Computed values

| crystal | space group | system | functional | remark | result |
|---|---|---|---|---|---|
| Ba3MgNb2O9 | P-3m1 | Ba vacancy, site 2d at 1/3 2/3 0.33 | HSE06 | - | transition level above valence band (+2/+1) 0.59 eV; transition level below conduction band (+2/+1) 3.68 eV |
| BaAu2O4 | I41/a | fluorine substituting for oxygen (F(O)) | r2SCAN with HSE06 band edges | further charges may be stable | transition level above valence band (+1/0) 1.76 eV; transition level below conduction band (+1/0) 1.34 eV; transition level above valence band (0/-1) 2.51 eV; transition level below conduction band (0/-1) 0.59 eV |
| ordered Mg0.5Hg0.5Te | I-42d | magnesium vacancy (V(Mg)) | HSE06 | further charges may be stable | transition level above valence band (+2/0) 0.44 eV; transition level below conduction band (+2/0) 1.19 eV; transition level above valence band (0/-2) 0.76 eV; transition level below conduction band (0/-2) 0.87 eV |
| AsSe2 | C2 | phosphorus substituting for selenium (P(Se)), site 4c at 0.03 0.28 0.93 | r2SCAN+rVV10 with HSE06 band edges | - | transition level above valence band (+1/-1) 0.44 eV; transition level below conduction band (+1/-1) 1.32 eV |